Simulation summary

We ran r²SCAN+rVV10 on BiCa in C2/m and found that its states at the Fermi level per eV per atom of its element (Ca 3d) is 0.12, its states at the Fermi level per eV per atom of its element (Bi 6s) is 0.010 and its states at the Fermi level per eV per atom of its element (Bi 6p) is 0.25. When AgCs$_{3}$Se$_{2}$ in R$\bar{3}$c is calculated with r²SCAN+rVV10, the hole mass (in the ab plane) is 2.8 m_e and the hole mass (along c) is 2.8 m_e. We ran HSE06 on Ba4CoTi2O10 in Cmce and found that its theoretical least direct gap is 3.22 eV. We ran r²SCAN+rVV10 shifted to the HSE06 gap on Na2LiBr3 in Immm and found that its onset of direct absorption at 1 per μm is 5.66 eV, its theoretical onset above band gap is 0.03 eV, its onset of direct absorption at 10 per μm is 6.40 eV, its direct absorption at 589 nm is 0.00 per μm and its efficiency of an ideal solar cell 0.5 μm thick by direct absorption is 0.0 %.